transformation of Si(OH)3(OHf(OH)3) into Si(OH)4 and Hf(OH)4 by reaction with H2O under aqueous conditions, undissociated molecules at 1 mol/L in pure water, no explicit solvent by ωB97M-V/C-PCM//B3LYP-D4 (remark: checked against only a few measurements) -> ΔG of reaction (25 °C) 15.5 kJ mol⁻¹